Simulation summary

Compound & Case & Theory & Remark & Bader charge of Ni (ground state) [e] & Bader charge of Ni (with the core hole, counting its charge) [e] \\
\hline
bare (010) surface of NiSi (space group Pnma, b < a and b < c) & surface Ni atom (bonded to 5 Si, and to Al of the adsorbate; 0.1 Å below the adsorbate-free surface's top heavy atom) beside reacted AlEt3 (split into C4H10Al (on Ni) and C2H5 (on Si)), coverage 0.89 per nm² & r2SCAN on r2SCAN+rVV10 geometries & the thin slab distorts; the surface is metastable, as it has a lower form; other products may be lower & -0.61 & -0.18 \\
bare NiAl(110) & surface Ni atom (bonded to 6 Al and 4 Ni, and to Si of the adsorbate; 0.1 Å below the adsorbate-free surface's top heavy atom) beside reacted SiH3Cl (split into SiH3 (on Ni) and Cl (on Al and Ni)), coverage 1.08 per nm² & r2SCAN on r2SCAN+rVV10 geometries & other products may be lower & -1.82 & -0.99 \\